Simulation summary

WAlBi [I4mm, no. 107] | PBE | lattice parameter a 3.522 angstrom | c-axis lattice parameter 9.164 angstrom | density 12.27 g cm⁻³ | mean distance to the closest neighbouring atom 2.804 angstrom | separation of the closest pair of atoms 2.781 angstrom
Ti2AlC MAX phase [P63/mmc], (10-10) surface, 10.6 Å film | PBEsol | DOS within ~0.2 eV of EF 0.694 states/eV per atom
GaVS₄ (110) surface [Cmcm, no. 63], 16.9 Å film | HSE06 | calculated E_gap 1.50 eV
Se (selenium) [Pbam, no. 55], substitutional I, 6.25% I | r2SCAN+D3(BJ) | DOS within ~0.4 eV of EF 0.464 states/eV per atom
CoAgCu2Al6 [P3m1], (11-20) surface, 6.2 Å film | PBEsol | surface energy 1.39 J m⁻²
ScGa₂PO₇ [Cm, no. 8] | HSE06 | calculated E_gap 6.09 eV
Sn2Si4C5Ge [Cm], neutral C interstitial, 36-atom cell, from the pure elements | LDA (remark: doubtful: it includes the strain energy of another functional's geometry) | formation energy E_f 3.54 eV
Sr3Hg2 [P4/mbm], (100) surface, 13.7 Å film | PBE | mean distance to the closest neighbouring atom 3.378 angstrom | vertical distance between the film's topmost and bottommost nuclei 11.71 angstrom | separation of the closest pair of atoms 3.303 angstrom
AlAs (aluminum arsenide) | PBE | highest zone-center phonon frequency of the computed cell 375.9 cm^-1
Li₆MgCl₈ Suzuki phase, neutral Cl monovacancy (5-fold site), 30-atom cell | LDA (remark: doubtful) | net magnetic moment of the simulation cell (spin only) 0.111 μ_B | highest spin magnetic moment among all atomic sites 0.009 μ_B
rutile germanium dioxide [P4₂/mnm, no. 136], N-for-O substitution, 1 in 16 | HSE06@PBE (remark: doubtful) | calculated maximum gap around the Fermi energy 2.749 eV [lab value: undoped GeO2 (rutile, P42/mnm): band gap = 4.68 eV]
PdTeSe [P3m1], (11-20) surface, 9.8 Å film | r2SCAN+rVV10 | work function φ 4.72 eV
In₂Ga₂AlP₂As₃ [Cm, no. 8] | PBEsol | mh* (harmonic average over directions) 0.115 m_e | mixing energy relative to In₄AlP₂As₃ and Ga₄AlP₂As₃ in the Cm structure 11.09 meV per atom
Ga3NAs2 [I-4m2], (100) surface, 5.7 Å film | PBE | mean distance to the closest neighbouring atom 2.218 angstrom | vertical distance between the film's topmost and bottommost nuclei 4.608 angstrom | separation of the closest pair of atoms 1.957 angstrom
Al₃Zn [Pm3̄m, no. 221] | PBE | calculated E_gap 0.00 eV
VW₃Ge₂Si₆ (100) surface [C2/m, no. 12], 3.9 Å film | PET-OMAD-S (machine-learned potential) | surface energy 2.06 J m⁻²